Simulation summary

Cr₃Si (space group No. 225)
functional: DFT-LDA
remark: doubtful: it includes the strain energy of another functional's geometry
energy of formation: -0.17 eV/atom
experiment: Cr3Si (Pm-3n): formation enthalpy -138 kJ/mol (298 K)

ScGe₂SbTe₅ (space group No. 156)
functional: rev-vdW-DF2
hole mass (harmonic mean over directions): 0.129 m_e

ordered Ba₀.₅Sr₀.₅TiO₃ (space group No. 123), in the BaSrHf₂O₆ lattice
functional: GGA-PBEsol
remark: doubtful
hole mass (harmonic mean over directions): 1.266 m_e

BaSrSnTiO6 (space group Pmmm)
functional: WC
calculated smallest direct gap: 2.830 eV

NbMo₃N₄ (space group No. 187), P6̄m2-ordered, unlike-pair fraction 6%
functional: GGA-PBEsol
remark: doubtful: it includes the strain energy of another functional's geometry
energy of formation: -0.77 eV/atom

CsCl-type LuAg
functional: DFT-LDA
density of states within about 0.2 eV of the Fermi level: 0.549 states/eV per atom
mean Fermi velocity: 6.124 10⁵ m/s

Cs₂Fe₂O₃ (space group No. 199)
functional: PBE+U
lattice constant a: 8.884 Å

Pd4GeSi3 (space group Pm)
functional: revPBE
energy of formation: -0.46 eV/atom